{"compound": "rhombohedral LAO", "system": "interstitial iron (Fe_i)", "method": "r²SCAN with HSE06 band edges", "remark": "a lower state may be missing; such peaks were too low in GaN", "luminescence peak if a centre of charge +1 captures a hole radiatively [eV]": 2.00}